Within r²SCAN, the (001) InAl8 surface [I4/mmm, #139] (6.0-Å-thick slab) (remark: doubtful) is found to have a DOS within ~0.2 eV of E_F of 0.482 states/eV per atom.
Within r²SCAN, a (001) thin film of ScNiAl2 (thickness ~13 Å, Zn replacing the outermost Al atoms) (remark: doubtful: the average over energy may be far from the value at the Fermi level itself, and can even change the other way) is found to have a DOS within ~0.2 eV of E_F of 0.560 states/eV per atom.
A two-dimensional (2D) nanosheet of VCl3 [P-31m, #162] (1 monolayer) was studied in LDA, where its DOS within ~0.2 eV of E_F equals 1.074 states/eV per atom, its DOS spin polarization near E_F equals 100 % and its highest spin moment of any atom equals 1.822 Bohr magnetons.
A (100) thin film of Ni5Ge (thickness ~11 Å, Co replacing the outermost Ni atoms) was studied in HISS, where its DOS within ~0.2 eV of E_F equals 0.211 states/eV per atom, its DOS spin polarization near E_F equals 11.37 % and its highest spin moment of any atom equals 1.927 Bohr magnetons.
the (100) TaV2Co5 surface [I4/mmm, #139] (5.4-Å-thick slab) was studied in BEEF-vdW, where its DOS within ~0.2 eV of E_F equals 1.342 states/eV per atom, its DOS spin polarization near E_F equals -21.75 % and its highest spin moment of any atom equals 1.267 Bohr magnetons.
The (110) surface of RuIr [I41/amd] (6.7 Å film) was studied in LDA, where its DOS within ~0.2 eV of E_F equals 1.429 states/eV per atom.
the (100) MgIrGe surface [P4/nmm, #129] (8.2-Å-thick slab) was studied in TM, where its DOS within ~0.2 eV of E_F equals 0.436 states/eV per atom.
A (110) thin film of Hf4C3N (thickness ≈ 11 Å, indexed as {100} in the underlying cubic cell, O substituted for the outermost C) was studied in HSE06, where its DOS within ~0.2 eV of E_F equals 0.345 states/eV per atom.
Within PBEsol, the (001) Co8Au surface [I4/mmm, #139] (5.3-Å-thick slab) is found to have a DOS within ~0.2 eV of E_F of 1.344 states/eV per atom, a DOS spin polarization near E_F of -77.70 % and a highest spin moment of any atom of 1.880 Bohr magnetons.
the (10-10) In3Se surface [R-3m, #166] (5.7-Å-thick slab) was studied in r²SCAN+D3(BJ), where its DOS within ~0.2 eV of E_F equals 0.299 states/eV per atom.
Ti5Ru4Rh [P4/mmm] was studied in BEEF-vdW, where its DOS within ~0.2 eV of E_F equals 0.427 states/eV per atom.
Ta3WMo2 [Cmmm, #65] was studied in v2-sregTM, where its DOS within ~0.2 eV of E_F equals 0.743 states/eV per atom.